Computed values

Rb2Sr4Bi2O9F (space group Pmmm) (middle pair) was studied in SevenNet-0 (machine-learned potential) (remark: doubtful: the cell's symmetry or starting geometry may have kept it from a lower structure), where its pair binding energy (negative = bound) equals 0.894 eV.

Within PBEsol, Al2Fe25 (space group I4/mmm) (middle pair) (remark: doubtful: the cells may differ in a second way, such as a distortion that only some of them made, so their differences needn't come from the stated change) is found to have a pair binding energy (negative = bound) of -0.017 eV.